{"formula": "PdCs2I6", "sg": "No. 139", "xc": "r2SCAN+rVV10", "mean electron effective mass [electron masses]": 0.19}
{"formula": "PtRuScLu", "sg": "No. 216", "xc": "r²SCAN", "density [g/cm³]": 12.02, "cohesive energy [eV/atom]": 6.05, "states at Fermi level [per eV per atom]": 0.284}
{"formula": "WBe4O7", "sg": "No. 216", "xc": "HSE06", "calculated least direct gap [eV]": 4.23, "density [g/cm³]": 5.07, "energy above competing phases [meV/atom]": 42}
{"formula": "Sr2SnSiO6", "sg": "Fm-3m", "xc": "a calculation of effective masses (r2SCAN on HSE06's structure, without spin-orbit coupling)", "hole mass in the lightest direction [mₑ]": 1.72, "hole mass in the heaviest direction [mₑ]": 1.72, "holes' distance to the next band at their edge [eV]": 0.00, "electrons' least distance to the next band, among the states near their edge [eV]": 3.20, "holes' least distance to the next band, among the states near their edge [eV]": 0.00}
{"formula": "Ca2NiCN3", "sg": "No. 47", "xc": "r2SCAN+rVV10, from the Fermi surface", "mean plasma frequency [eV]": 3.15}
{"formula": "Tl3Ag4", "sg": "No. 166", "xc": "r²SCAN", "volume [Å³ per atom]": 22.7}
{"formula": "CsAsF4", "sg": "No. 4", "xc": "r²SCAN", "electronic permittivity by r2SCAN": 2.16}
{"formula": "NbBeSi", "sg": "P63/mmc", "xc": "r²SCAN", "volume [Å³ per atom]": 12.9}
{"formula": "(CO2)(Cl2O)", "sg": "Amm2", "xc": "optB86b-vdW", "formation energy [eV per atom]": -0.61}
{"formula": "Pb2Li2Te3", "sg": "No. 164", "xc": "r²SCAN", "static dielectric constant": 53.1}
{"formula": "Cd2SbI", "sg": "I-42d", "xc": "r2SCAN+rVV10", "mean electron effective mass [electron masses]": 0.12}
{"formula": "Ba2InNbO6", "sg": "Fm-3m", "xc": "DD-r2SCANH with spin-orbit coupling", "excess of the least direct gap over the band gap by DD-r2SCANH [eV]": 0.06}
{"formula": "Li2PdSiO4", "sg": "P4/nmm", "xc": "r²SCAN", "formation energy [eV per atom]": -2.07}
{"formula": "Na2O", "sg": "No. 225", "xc": "r²SCAN", "density [g/cm³]": 2.45, "energy above competing phases [meV/atom]": -379, "measured": "density 2.395 g/cm³"}
{"formula": "IrRuTi2", "sg": "No. 225", "xc": "anisotropic Eliashberg theory in PBEsol", "superconducting temperature by anisotropic Eliashberg theory [K]": 14.7}
{"formula": "KTlO", "sg": "C2/m", "xc": "vdW-DF3-opt2", "formation energy [eV per atom]": -1.09}
{"formula": "MgCaBr4", "sg": "No. 10", "xc": "r2SCAN+rVV10", "volume [Å³ per atom]": 29.3}
{"formula": "Be2CuTi", "sg": "No. 123", "xc": "r2SCAN+rVV10", "formation energy [eV per atom]": -0.11}
{"formula": "GaSeBr", "sg": "No. 156", "xc": "HSE06+D3", "formation energy [eV per atom]": -0.81}
{"formula": "TaTiSr2O5S", "sg": "No. 99", "xc": "r²SCAN", "largest atomic moment [μB]": 0.43, "magnetisation [T]": 0.00, "size of the spin polarisation at Fermi level [%]": 0.0, "lead of parallel spins over the best other order [meV per magnetic atom]": -14.5}
{"formula": "WTcSb", "sg": "F-43m", "xc": "optB86b-vdW", "net magnetic moment [μB per atom]": 0.00}
{"formula": "SnGa6Ta2C", "sg": "No. 166", "case": "wavelength: 532, thickness: 10", "xc": "PBEsol, from the optical spectrum", "plasma energy of the free electrons [eV]": 5.75}
{"formula": "KYO2", "sg": "R-3m", "xc": "r²SCAN", "electronic permittivity by r2SCAN": 3.34}
{"formula": "YAs2P3", "sg": "P-1", "xc": "r²SCAN", "density [g/cm³]": 4.22, "cohesive energy [eV/atom]": 3.95}